{"compound": "Ba7Ca2Mn5O20", "space_group": "Amm2", "method": "r2SCAN+U", "volume [Å³/atom]": 14.8}